PBEsol+DMFT at 1200 K with U = 6 eV and a fixed double counting, paramagnetic predicts that Ni7O8 [Fm-3m] (u: 6.0, double counting: fixed, kelvin: 1200) has a largest long-lived local moment along one axis in paramagnetic DMFT of 1.8 Bohr magnetons and a max. local √⟨m_z²⟩ (DMFT) of 1.82 Bohr magnetons.
PBEsol+DMFT at 600 K, paramagnetic predicts that double perovskite OsNiBa2O6 (double counting: following, kelvin: 600) has a largest long-lived local moment along one axis in paramagnetic DMFT of 1.9 Bohr magnetons and a max. local √⟨m_z²⟩ (DMFT) of 1.91 Bohr magnetons.